Formula; Symmetry; Case; Functional; Remark; Defect formation energy [eV]
Pt2Pd8Sn; P-1; neutral Sn-on-Pt antisite, 33-atom cell, from the pure elements; HSE; doubtful: it includes the strain energy of another functional's geometry; -2.62
ordered Hf0.75Zr0.25S1.25Se0.75; P3m1; neutral S-site vacancy (site 5 of 5), 36-atom cell, μi = μi(pure element); mBEEF; doubtful: it includes the strain energy of another functional's geometry; 3.66
ZrMoAl6; P4/mmm; neutral Mo vacancy, 32-atom cell, from the pure elements; r2SCAN+D3(BJ); -; 1.82
Al2Ga3Sr3; P2_1/m; neutral Al-site vacancy, 32-atom cell, μi = μi(pure element); HSE; doubtful: it includes the strain energy of another functional's geometry; 1.61
InMg4Sr2Ge3; P-4m2; neutral Ge-site vacancy (4-fold site), 30-atom cell, μi = μi(pure element); HSE; doubtful: it includes the strain energy of another functional's geometry; 1.19
Ge11Si; P1; neutral Ge-site vacancy (site 2 of 6), supercell size: 36 atoms, chemical potential limit: Ge-rich; DFT-LDA; doubtful: it includes the strain energy of another functional's geometry; 3.06
MoAl2Sr3O9; P-3m1; neutral Sr-site vacancy (site 2 of 2), 45-atom cell, μi = μi(pure element); r2SCAN+rVV10; doubtful: it includes the strain energy of another functional's geometry; 9.22
SrTa2O6; P4/mmm; neutral Sr vacancy, 36-atom cell, from the pure elements; GGA-PBEsol; -; 9.24
NbRb2SeCl5; I4mm; neutral Rb-site vacancy, 36-atom cell, μi = μi(pure element); vdW-DF-C09; doubtful: it includes the strain energy of another functional's geometry; 5.17
Cu2Pt9Ta; P4/mmm; neutral Pt-site vacancy (site 1 of 4), 24-atom cell, μi = μi(pure element); HSE; doubtful: it includes the strain energy of another functional's geometry; 1.84
ZnPd2Sr; C2/m; neutral antisite Zn on the Pd sublattice, 36-atom cell, μi = μi(pure element); GGA-PBEsol; -; 0.72
NbTi3Zr2N6; Pm; neutral antisite Zr on the Ti sublattice (site 1 of 3), 24-atom cell, μi = μi(pure element); GGA-PBEsol; -; 0.11
NiCo4Fe3B4; Cmm2; neutral antisite Ni on the Fe sublattice (next to 4 B, 8 Co, 2 Fe and 1 Ni), 36-atom cell, μi = μi(pure element); r²SCAN; -; -0.03
RbTlC2O6; R-3; neutral C vacancy, 30-atom cell, from the pure elements; r²SCAN; -; 6.22
LaPdNi4; Cmmm; neutral Ni vacancy (11-fold site), 36-atom cell, from the pure elements; OFR2; doubtful: it includes the strain energy of another functional's geometry; 0.88
PdFeYSi2; I-4m2; neutral Fe-site vacancy, 25-atom cell, μi = μi(pure element); GGA-PBEsol; -; 1.22